Formula	Space group	Method	Density [g/cm³]	Energy above competing phases [meV/atom]	Cohesive energy [eV/atom]	States at Fermi level [per eV per atom]
Lu2Hf2TaAg3	P4/mmm	r2SCAN	12.06	77	4.86	0.75